Calculated properties

compound, symmetry, functional, E_f [eV per atom]
MoWO₆, "Cmmm, No. 65", r2SCAN meta-GGA, -2.1